DFT results

Ca3Zn9Al2 [Immm] by DFT (r2SCAN) => volume 18 Å³/atom
YPtZn3 [Cmcm] by DFT (r2SCAN) => volume 18 Å³/atom
Ba2CaAg2 [P4/mbm] by DFT (r2SCAN) => volume 37 Å³/atom
ZnCoFe4O8 [R3m] by r2SCAN+U => volume 11 Å³/atom